Simulation summary

hydroxylated ($\bar{1}$11) facet of m-ZrO$_2$ bearing 2.3 terminal and 2.3 bridging OH groups plus 2.3 adsorbed H$_2$O per nm², Si atom (in SiH3; bonded to 3 H, and to O of the surface) of the adsorbed product of the step O-H* + SiH3(NiPr2) → O-SiH3* + HNiPr2, adsorbed at an areal density of 0.75/nm²
functional: r2SCAN+rVV10
remark: the product may have lower forms
shortest bond length Si-H: 1.48 Å
longest bond length Si-H: 1.51 Å
bond length Si-O (to the surface): 1.62 Å
height above the adsorbate-free surface's top heavy atom: 0.7 Å

bare Pnma-NiSi(010) (shortest cell edge along b), Si atom (bonded to 2 H and 2 N, and to 2 Ni of the surface) of intact adsorbed SiH2(NEt2)2, adsorbed at an areal density of 0.44/nm²
functional: r2SCAN+rVV10
remark: the thin slab distorts; the surface is metastable, as it has a lower form
shortest bond length Si-H: 1.64 Å
longest bond length Si-H: 1.69 Å
shortest bond length Si-N: 1.70 Å
longest bond length Si-N: 1.91 Å
shortest bond length Si-Ni (to the surface): 2.23 Å
longest bond length Si-Ni (to the surface): 2.29 Å